Computed values

Within PBEsol with the coupling to phonons, cubic Li3MgPb4 [Im-3m, No. 229] is found to have a Sommerfeld constant γ of 12.28 mJ/(mol K²).
Within PBEsol with the coupling to phonons, ThSiI [P-3m1] is found to have a Sommerfeld constant γ of 2.63 mJ/(mol K²).
tetragonal AsTiZr [I4/mmm, No. 139] was studied in PBEsol with the coupling to phonons, where its Sommerfeld constant γ equals 4.09 mJ/(mol K²).
orthorhombic Be3Nb2 [Fdd2, No. 43] was studied in PBEsol with the coupling to phonons, where its Sommerfeld constant γ equals 10.13 mJ/(mol K²).